{"compound": "trigonal ZnS", "space_group": "P3m1, No. 156", "expt.": "ZnS (sphalerite, F-43m): band gap 3.6 eV", "method": "DFT-r2SCAN", "computed Eg [eV]": 2.7}
{"compound": "orthorhombic AlB2PAs2", "space_group": "Imm2, No. 44", "system": "+2% [010] uniaxial strain", "method": "GW (G0W0@PBE)", "computed lowest direct bandgap [eV]": 1.812}
{"compound": "tetragonal V2Mn", "space_group": "I4/mmm, No. 139", "method": "DFT-r2SCAN", "min. optical phonon freq. at Γ (imag. as negative) [cm-1]": 233.8}
{"compound": "Ag2CdPbTe4", "space_group": "I-42m", "method": "HSEsol", "min. optical phonon freq. at Γ (imag. as negative) [cm-1]": 29.23}
{"compound": "tetragonal ordered CsO4I0.5Br0.5", "space_group": "I-4m2, No. 119", "system": "+1.5% (001) biaxial strain", "method": "DFT-r2SCAN", "computed Eg [eV]": 3.3}
{"compound": "AuPd2Sn", "space_group": "P4/mmm", "system": "on the lattice of AuAg2Sn", "method": "N12", "N(E) within ~0.2 eV of EF [states/eV per atom]": 0.505, "mean Fermi speed [10⁵ m/s]": 5.305, "unscreened plasma energy averaged over polarisation directions [eV]": 5.215, "ωp (basal plane) [eV]": 4.750, "intraband plasma frequency ωp (E ∥ c) [eV]": 6.038, "(ρλ)_avg over directions [10⁻¹⁶ Ω m²]": 11.82}
{"compound": "rhombohedral ordered LuTe0.5S0.5", "space_group": "R3m, No. 160", "method": "BEEF-vdW", "remark": "without LO-TO splitting", "highest phonon wavenumber at q = 0 (without LO–TO splitting) [cm-1]": 285}
{"compound": "HfSSe", "space_group": "P3m1", "system": "at 2 GPa", "method": "optB88-vdW", "computed lowest direct bandgap [eV]": 0.918}